Ti_In in ordered In0.5Ga0.5Sb (P3m1) (1 of 9 replaced) was studied in DFT-PBEsol (remark: doubtful: the moment doesn't fit the electron count, so bands are partly filled on this k-mesh), where its net spin moment of the cell equals 0.737 μB and its largest spin moment on one atom equals 0.747 μB.
V_Si^{×} in ordered Sn0.75Si0.25C (P-43m) (supercell size: 32 atoms) was studied in DFT (LDA), where its net spin moment of the cell equals 0.074 μB and its largest spin moment on one atom equals 0.010 μB.
N_O (site 2 of 10) in Ta3VO10 (Pm) (10% N-doped) was studied in DFT-PBEsol, where its net spin moment of the cell equals 0.905 μB and its largest spin moment on one atom equals 0.285 μB.
Within DFT-PBEsol, Si_Al (site 1 of 3) in ordered In0.25Al0.75N (P3m1) (1 of 12 replaced) (remark: doubtful) is found to have a net spin moment of the cell of 0.114 μB and a largest spin moment on one atom of 0.012 μB.
A neutral Si vacancy (site 4 of 7) in Ge5Si7 (P3m1) (48-atom cell) was studied in DFT-PBE (remark: doubtful), where its net spin moment of the cell equals 0.222 μB and its largest spin moment on one atom equals 0.014 μB.
Within AM05, Al_i^{×} in GaAl5N6 (Cm) (supercell size: 36 atoms) is found to have a net spin moment of the cell of 1 μB and a largest spin moment on one atom of 0.109 μB.
N substituting for O (next to 1 Co and 3 Cr) in CoMgCr4O8 (F-43m) (12.5% N) was studied in DFT-PBEsol (remark: not the ground state; doubtful: the cell isn't fully relaxed), where its net spin moment of the cell equals 10.81 μB and its largest spin moment on one atom equals 2.266 μB.
P_Te (next to 3 In) in ordered In0.5Ga0.5Se0.5Te0.5 (P3m1) (25% P-doped) was studied in PBE+D3(BJ) (remark: doubtful), where its net spin moment of the cell equals 0.120 μB and its largest spin moment on one atom equals 0.054 μB.